DFT results

ZrO₂:Ti (3.12 cat%) in the monoclinic P21/c phase, σ = 0, single SQS configuration, Zr₃₁TiO₆₄ by PBEsol → average clamped static dielectric constant 21.2, lowest principal static κ at fixed strain 17.2, intermediate principal static κ at fixed strain 22.2, highest principal static relative permittivity at constant strain 24.4